Calculations on La4SeS4 in C2/m with PET-MAD-S 1.6 (machine-learned potential) yield a mean atomic volume of 29.9 Å³ per atom.

Calculations on UPd2Al3 in P6/mmm with PBEsol (remark: not the ground state) yield a mean atomic volume of 17.1 Å³ per atom.